Calculated properties

With optB86b-vdW, we obtain for a 6-layer stack of BN in Ab Bc Ab Ca Ab Bc stacking (sites lettered from the bottom, anions in capitals) (remark: not checked against measurements) an interlayer distance between the facing atomic planes of layers 1 and 2 from the bottom of 3.258 angstrom, an interlayer distance between the facing atomic planes of layers 2 and 3 from the bottom of 3.249 angstrom, an interlayer distance between the facing atomic planes of layers 3 and 4 from the bottom of 3.246 angstrom, an interlayer distance between the facing atomic planes of layers 4 and 5 from the bottom of 3.247 angstrom and an interlayer distance between the facing atomic planes of layers 5 and 6 from the bottom of 3.258 angstrom.
Calculations on a 4-layer GaSe slab in the AbbA/CaaC/AbbA/BaaB stacking order (sites lettered from the bottom, anions in capitals) with DFT (LDA) (remark: not checked against measurements) yield an interlayer distance between the facing atomic planes of layers 1 and 2 from the bottom of 3.097 angstrom, an interlayer distance between the facing atomic planes of layers 2 and 3 from the bottom of 3.095 angstrom and an interlayer distance between the facing atomic planes of layers 3 and 4 from the bottom of 3.144 angstrom.
With optB86b-vdW, we obtain for a 6-layer stack of WS₂ in AbA BcB CaC AbA CaC BcB stacking (sites lettered from the bottom, anions in capitals) (remark: not checked against measurements) an interlayer distance between the facing atomic planes of layers 1 and 2 from the bottom of 3.067 angstrom, an interlayer distance between the facing atomic planes of layers 2 and 3 from the bottom of 3.066 angstrom, an interlayer distance between the facing atomic planes of layers 3 and 4 from the bottom of 3.065 angstrom, an interlayer distance between the facing atomic planes of layers 4 and 5 from the bottom of 3.065 angstrom and an interlayer distance between the facing atomic planes of layers 5 and 6 from the bottom of 3.067 angstrom.